{"compound": "WRh2Cu", "space_group": "I4/mmm", "method": "DFT-PBEsol", "K_0 [GPa]": 287}
{"compound": "V4C3Si", "space_group": "P63/mmc", "method": "SevenNet-l3i5 (machine-learned potential)", "K_0 [GPa]": 246}
{"compound": "HfPdSi2", "space_group": "Pmc2_1", "method": "PET-OMAD-S (machine-learned potential)", "K_0 [GPa]": 141}
{"compound": "Fe5Ni", "space_group": "P-1", "method": "MEAM (force field)", "K_0 [GPa]": 173}
{"compound": "La2Pt2SiGe3", "space_group": "Amm2", "method": "PET-MAD-S 1.6 (machine-learned potential)", "K_0 [GPa]": 90}
{"compound": "V2Ru", "space_group": "Cmcm", "method": "MACE-MPA-0 (machine-learned potential)", "K_0 [GPa]": 242}
{"compound": "SrPb2Se3", "space_group": "Immm", "method": "DFT-PBEsol", "K_0 [GPa]": 51}
{"compound": "Ti4Co3IrAs4", "space_group": "P-43m", "method": "SevenNet-l3i5+D3(BJ) (machine-learned potential)", "K_0 [GPa]": 145}
{"compound": "AgCuGa2TeSe3", "space_group": "P1", "method": "DFT-PBEsol", "K_0 [GPa]": 61}
{"compound": "W7Ag", "space_group": "Cmmm", "method": "EAM (force field)", "remark": "doubtful: the cell is unstable against strain in DFT", "K_0 [GPa]": 261}
{"compound": "Ga2PAs", "space_group": "Pmc2_1", "method": "DFT-PBEsol", "K_0 [GPa]": 77}
{"compound": "ScTi3", "space_group": "Cmcm", "method": "MACE-MPA-0 (machine-learned potential)", "K_0 [GPa]": 103}
{"compound": "CsRbCdNiF6", "space_group": "F-43m", "method": "DFT-PBEsol", "remark": "not the ground state", "K_0 [GPa]": 72}
{"compound": "Ge5S2SeTe2", "space_group": "Cm", "method": "MACE-MPA-0 (machine-learned potential)", "K_0 [GPa]": 33}
{"compound": "LaY3Sn4", "space_group": "Cm", "method": "DFT-PBEsol", "K_0 [GPa]": 69}
{"compound": "ZrIr2In", "space_group": "I4/mmm", "method": "PET-MAD-S 1.6 (machine-learned potential)", "K_0 [GPa]": 197}
{"compound": "PdPbF6", "space_group": "R-3m", "method": "PET-MAD-S 1.6 (machine-learned potential)", "K_0 [GPa]": 66}
{"compound": "ZnHfO3", "space_group": "R-3", "method": "SevenNet-0 (machine-learned potential)", "K_0 [GPa]": 155}
{"compound": "Al3InN4", "space_group": "Pm-3m", "method": "DFT-HSE06", "K_0 [GPa]": 252}
{"compound": "Ba4SrAu5", "space_group": "P4/mmm", "method": "DFT-PBEsol", "K_0 [GPa]": 40}
{"compound": "Ba2ZnAsSb", "space_group": "P2_1/m", "method": "DFT-PBEsol", "K_0 [GPa]": 30}
{"compound": "Ta5W4Pd", "space_group": "P4/mmm", "method": "DFT-PBEsol", "K_0 [GPa]": 252}
{"compound": "Mg4PdAu2", "space_group": "R-3m", "method": "DFT-PBEsol", "K_0 [GPa]": 78}
{"compound": "AgAl7", "space_group": "R-3m", "method": "MACE-MPA-0 (machine-learned potential)", "K_0 [GPa]": 85}
{"compound": "In6Ga2As4SbP3", "space_group": "Fmm2", "method": "MACE-MPA-0 (machine-learned potential)", "K_0 [GPa]": 58}
{"compound": "W2Ga2Al7", "space_group": "C2/m", "method": "PET-OMat-S (machine-learned potential)", "K_0 [GPa]": 110}
{"compound": "Ga2Al2S2TeSe3", "space_group": "P1", "method": "DFT-PBEsol", "K_0 [GPa]": 31}
{"compound": "Pd3In2Sb", "space_group": "Cmcm", "method": "DFT-PBEsol", "K_0 [GPa]": 116}
{"compound": "Hf3CoNi2Al3", "space_group": "P-62m", "method": "DFT-PBEsol", "K_0 [GPa]": 158}
{"compound": "Au2HgSiSTeSe2", "space_group": "Cm", "method": "DFT-PBEsol", "K_0 [GPa]": 37}
{"compound": "Hf4NiGe4", "space_group": "C2/m", "method": "DFT-PBEsol", "K_0 [GPa]": 153}
{"compound": "Mg3NiO4", "space_group": "Cmmm", "method": "MACE-MPA-0 (machine-learned potential)", "K_0 [GPa]": 159}